{"formula": "non-crystalline LaAlO₃", "case": "reaction Al-O + H2O → Al-OH + H-O of one molecule with one Al-O bond, one reaction site chosen for a low transition state: 1.71 Å bond, attacked Al 4-fold coordinated by O, leaving O linked to 1 Al and 2 La, making angles of 128° and 130° with the bond", "xc": "PBE0-D3(BJ) on r²SCAN+rVV10 geometries", "remark": "a learned potential made the glass; the attacked bond doesn't fully break", "calculated Eg(Γ) at the transition state [eV]": 5.77, "calculated product-state energy gap of the cell at the Gamma point [eV]": 5.89}
{"formula": "non-crystalline GeSe", "case": "reaction Ge-Ge + HCl → Ge-Cl + H-Ge of one molecule with one Ge-Ge bond, Ge–Ge bond of 2.59 Å selected to give a low product energy, with 2 Se and 1 Ge around the attacked Ge and 3 Se plus 1 Ge on the leaving Ge, at angles of 107°, 116° and 122° to the bond", "xc": "PBE0-D3(BJ) on r²SCAN+rVV10 geometries", "remark": "a learned potential made the glass; the molecule splits at another bond first", "calculated product-state energy gap of the cell at the Gamma point [eV]": 1.96}